First-principles data

| Crystal | System | Theory | Remark | Result |
|---|---|---|---|---|
| β-Si3N4(0001) with NH2 and NH coverages of 6.0 and 6.0 nm⁻² | band of the antisymmetric C-H stretch of CH2 bonded to C and N (mixed with the C-H stretch of CH3 bonded to N; one mode per cell) at the reacting site before the step N-Hf(NH2)(NEtMe)2* + NH3 → N-Hf(NH2)2(NEtMe)* + HNEtMe (earlier: Hf(NEtMe)4 binds at N-H and loses NEtMe as HNEtMe, then NH3 replaces the grafted group's NEtMe with NH2, releasing HNEtMe), 1.5 nm² per periodic cell | rev-vdW-DF2 | such values missed their lab check in r2SCAN+rVV10 | harmonic wavenumber 2814 cm-1 |
| amorphous SiO2 with 4.1 OH per nm² | band of the C-H stretch of CH bonded to two C and Hf (5 modes per cell) at the reacting site before the step O-H* + (O)2Hf(C5H5)(NMe2)* → (O)3Hf(C5H5)* + HNMe2 (earlier: HfCp(NMe2)3 binds at O-H and loses NMe2 as HNMe2, then the grafted group loses NMe2 as HNMe2 to another O-H), 1.5 nm² cell | r2SCAN+rVV10 | such values missed their lab check in r2SCAN+rVV10; one small patch, and a learned potential made the glass | harmonic wavenumber (intensity-weighted mean) 3219 cm-1; anharmonic wavenumber (Morse estimate) 3094 cm-1; harmonic wavenumber with D in place of H 2387 cm-1 |